{"compound": "the reaction Ir(CH2CHCH2)3* + H* → Ir(CH2CHCH2)2* + CH3CHCH2* on Ir(111)", "method": "harmonic transition-state theory on rev-vdW-DF2", "remark": "this method missed its lab check on barriers; only an estimate, as no saddle converged", "log10 of the forward rate constant in s⁻¹ (200 °C, per site at unit coverages)": 4.8, "log10 of the forward rate constant in s⁻¹ (300 °C, per site at unit coverages)": 6.3, "log10 of the forward rate constant in s⁻¹ (400 °C, per site at unit coverages)": 7.3, "log10 of the backward rate constant in s⁻¹ (300 °C, per site at unit coverages)": -16.8}